Computed values

fcc Cu asymmetric Σ75 grain boundary (3 -4 0)/(2 -11 10) (52.2°) with interstitial S, 62 sites prescreened with a machine-learned potential, this one at rank 33 from the most stable, 1.04 solute atoms per square nanometre / LAK + Landauer transport (remark: the same calculation in r2SCAN missed its lab check on pure metals' clean boundaries; the solute changed the boundary's structure) / specific resistance added to the clean boundary's 0.112 fΩ m² / specific resistance 0.314 fΩ m² / mean electron reflection probability 26.8 % / Landauer conductance per area 0.8536 ×10¹⁵ S/m²
tungsten at a Σ5 (001) twist boundary in body-centered cubic molybdenum, sitting substitutionally on Mo positions, solute excess counted as 1.01 solute atoms per nm² / LAK + Landauer transport (remark: the same calculation in r2SCAN missed its lab check on pure metals' clean boundaries; the solute hardly binds there; the solute's site lies off the boundary plane; may not be converged) / specific resistance added to the clean boundary's 0.010 fΩ m² / specific resistance 1.20 fΩ m² / mean electron reflection probability 58.8 % / Landauer conductance per area 0.4922 ×10¹⁵ S/m²
Mg substituting for Al at the Σ5 (310)[001] symmetric tilt grain boundary in CsCl-type RuAl, 3.55 solute atoms per nm² / r²SCAN + Landauer transport (remark: this method missed its lab check on pure metals' clean boundaries; may not be converged) / specific resistance added to the clean boundary's 0.080 fΩ m² / specific resistance 2.47 fΩ m² / mean electron reflection probability 76.3 % / Landauer conductance per area 0.3090 ×10¹⁵ S/m²
Σ11 (113) symmetric tilt grain boundary about the [1-10] axis in fluorite CoSi2, with Ru substituting for Si, solute coverage 1.07 atoms/nm² / PBEsol + Landauer transport (remark: the same calculation in r2SCAN missed its lab check on pure metals' clean boundaries; may not be converged) / specific resistance added to the clean boundary's 0.020 fΩ m² / specific resistance 1.89 fΩ m² / mean electron reflection probability 60.5 % / Landauer conductance per area 0.3199 ×10¹⁵ S/m²
Mo-doped Σ5 (310)[001] symmetric tilt grain boundary in fcc Rh, sitting substitutionally on Rh positions, solute excess counted as 4.38 solute atoms per nm² / LAK + Landauer transport (remark: the same calculation in r2SCAN missed its lab check on pure metals' clean boundaries; may not be converged) / specific resistance added to the clean boundary's 0.131 fΩ m² / specific resistance 0.633 fΩ m² / mean electron reflection probability 60.1 % / Landauer conductance per area 0.9499 ×10¹⁵ S/m²
Ta occupying Ni sites at a symmetric tilt boundary in CsCl-type NiAl (Σ = 5, boundary plane (310), tilt axis [001]), solute coverage 1.29 atoms/nm² / LAK + Landauer transport (remark: the same calculation in r2SCAN missed its lab check on pure metals' clean boundaries; may not be converged) / specific resistance added to the clean boundary's 0.415 fΩ m² / specific resistance 1.01 fΩ m² / mean electron reflection probability 50.2 % / Landauer conductance per area 0.4968 ×10¹⁵ S/m²
interstitially B-doped (101) twin boundary of C54-TiSi2, solute density 1.24 per nm², axis labels chosen so that a < b < c / LAK + Landauer transport (remark: the same calculation in r2SCAN missed its lab check on pure metals' clean boundaries; the solute hardly binds there; the solute's site lies off the boundary plane; may not be converged) / specific resistance added to the clean boundary's 0.334 fΩ m² / specific resistance 1.30 fΩ m² / mean electron reflection probability 45.7 % / Landauer conductance per area 0.3516 ×10¹⁵ S/m²
H solute at an asymmetric (10 -6 -4 1)/(8 -6 -2 -9) boundary (θ = 70°) in HCP Ru, lowest-energy structure located, 7.94 solutes per nm² / r²SCAN + Landauer transport (remark: this method missed its lab check on pure metals' clean boundaries; the solute changed the boundary's structure; a lower structure may exist) / specific resistance added to the clean boundary's 0.086 fΩ m² / specific resistance 0.845 fΩ m² / mean electron reflection probability (incident from the (10 -6 -4 1) grain) 54.4 % / mean electron reflection probability (incident from the (8 -6 -2 -9) grain) 59.9 % / Landauer conductance per area 0.6762 ×10¹⁵ S/m²
Mo on the Cu site at the (101)[010] symmetric tilt grain boundary of θ-CuAl2, solute coverage 1.08 atoms/nm² / r²SCAN + Landauer transport (remark: this method missed its lab check on pure metals' clean boundaries; a lower structure of the clean boundary exists; may not be converged) / specific resistance added to the clean boundary's 0.283 fΩ m² / specific resistance 0.952 fΩ m² / mean electron reflection probability 48.2 % / Landauer conductance per area 0.5063 ×10¹⁵ S/m²
B at the Σ3 [1-10] symmetric tilt grain boundary with (111) boundary plane in bcc W, interstitial site, solute coverage 2.87 atoms/nm² / LAK + Landauer transport (remark: the same calculation in r2SCAN missed its lab check on pure metals' clean boundaries; may not be converged) / specific resistance added to the clean boundary's -0.070 fΩ m² / specific resistance 1.60 fΩ m² / mean electron reflection probability 54.1 % / Landauer conductance per area 0.3375 ×10¹⁵ S/m²
O solutes at the asymmetric Σ75 52.2° (3 -4 0)/(2 -11 10) interface in fcc Ir, lowest-energy structure located, 1.8 solutes per nm² / LAK + Landauer transport (remark: the same calculation in r2SCAN missed its lab check on pure metals' clean boundaries; the solute changed the boundary's structure) / specific resistance added to the clean boundary's 0.070 fΩ m² / specific resistance 0.685 fΩ m² / mean electron reflection probability (incident from the (3 -4 0) grain) 58.0 % / mean electron reflection probability (incident from the (2 -11 10) grain) 57.3 % / Landauer conductance per area 0.8417 ×10¹⁵ S/m²
P replacing Ni at a (011) twin boundary in NiSi (MnP-type), solute coverage 3.01 atoms/nm² / r²SCAN + Landauer transport (remark: this method missed its lab check on pure metals' clean boundaries; the solute changed the boundary's structure; may not be converged) / specific resistance added to the clean boundary's 0.31 fΩ m² / specific resistance 2.15 fΩ m² / mean electron reflection probability 54.8 % / Landauer conductance per area 0.2546 ×10¹⁵ S/m²